First-principles data

[r2SCAN+D4] ordered CaS0.75Se0.25 in P4/mmm, at 0.5 gigapascals: softest optical mode frequency at q = 0 (negative if unstable) = 77.07 cm-1, ε_∞ (isotropic average) = 4.749, static refractive index n(0) averaged over directions = 2.179, extraordinary minus ordinary refractive index = -0.003
[PBEsol] Ti2TaSn in Cmcm: softest optical mode frequency at q = 0 (negative if unstable) = 95.14 cm-1
[PET-MAD-S 1.6 (machine-learned potential)] TiAl2 in Cmmm, -3% (100) biaxial strain, out-of-plane dimension fixed: softest optical mode frequency at q = 0 (negative if unstable) = 229.2 cm-1
[r2SCAN+D3(BJ)-ATM] calcium magnesium oxide in P3121: softest optical mode frequency at q = 0 (negative if unstable) = 40.90 cm-1, ε_∞ (isotropic average) = 3.099, static refractive index n(0) averaged over directions = 1.760, extraordinary minus ordinary refractive index = 0.006
[PET-MAD-S 1.6 (machine-learned potential)] ZrSn2 in I4/mcm (remark: doubtful): softest optical mode frequency at q = 0 (negative if unstable) = 102.7 cm-1
[PBEsol] GaHBr in C2/m: softest optical mode frequency at q = 0 (negative if unstable) = -111.8 cm-1, ε_∞ (isotropic average) = 4.873, static refractive index n(0) averaged over directions = 2.208
[WC] TiAuGa in F-43m: softest optical mode frequency at q = 0 (negative if unstable) = 181.9 cm-1
[r²SCAN] Al2WO6 in P-31m, biaxially strained by -2.4% in the (0001) plane: softest optical mode frequency at q = 0 (negative if unstable) = 276.5 cm-1, ε_∞ (isotropic average) = 4.822, static refractive index n(0) averaged over directions = 2.196, extraordinary minus ordinary refractive index = 0.195
[r²SCAN] Mg2ZnS3 in Cc: softest optical mode frequency at q = 0 (negative if unstable) = 78.38 cm-1
[r²SCAN] strontium orthosilicate in Fddd: softest optical mode frequency at q = 0 (negative if unstable) = 66.24 cm-1, average κ_L at 300 K = 4.524 W/m·K, mean κ_lat of the monoisotopic crystal at T = 300 K = 4.545 W/m·K
[r²SCAN] Ta3NbRh4In2 in Amm2, biaxially strained by -0.8% in the (010) plane: softest optical mode frequency at q = 0 (negative if unstable) = 56.04 cm-1
[r²SCAN] BiTlF6 in R-3, +2.4% biaxial strain in the (10-10) plane, other dimensions held: softest optical mode frequency at q = 0 (negative if unstable) = 62.13 cm-1, ε_∞ (isotropic average) = 2.869, static refractive index n(0) averaged over directions = 1.694
[r²SCAN] CdHgSeTe in R3m, biaxially strained by +3% in the (0001) plane: softest optical mode frequency at q = 0 (negative if unstable) = 19.41 cm-1
[PBEsol] BaCaAu2P2 in P-3m1: softest optical mode frequency at q = 0 (negative if unstable) = 59.11 cm-1
[r²SCAN] NiCuIn4 in P4/mmm, at 6 gigapascals: softest optical mode frequency at q = 0 (negative if unstable) = 84.43 cm-1
[optPBE-vdW] WMoIrCo in Pmmm: softest optical mode frequency at q = 0 (negative if unstable) = 115.0 cm-1